Computed values

formula & space group & case & functional & result \\
\hline
Sr$_{4}$ScNbSe$_{8}$ & C2/m & at 4 GPa & PBE & a-axis lattice constant 16.08 Å; b 5.004 Å; c 9.934 Å; theoretical density 4.905 g/cm3; average distance from each atom to its closest neighbor 2.670 Å; shortest Nb–neighbor distance in the first coordination shell 2.502 Å \\
K$_{2}$CuBiBr$_{6}$ & Fm$\bar{3}$m & at 1 GPa & PBE & electron band mass 0.28 m_e \\
In$_{3}$Ga$_{2}$As$_{5}$ & R3m & +1.6% biaxial strain in the (11-20) plane, other dimensions held & PET-OMat-S (machine-learned potential) & strain energy E$_{s}$ 5.285 meV atom⁻¹; mean biaxial stress (tension positive) 1.875 GPa \\
tetragonal Ba-122 & I4/mmm & +2% biaxial strain in the (001) plane & MS2 & density of states within about 0.2 eV of the Fermi energy 0.571 states/eV per atom; strain energy E$_{s}$ 4.717 meV atom⁻¹; mean biaxial stress (tension positive) 2.122 GPa \\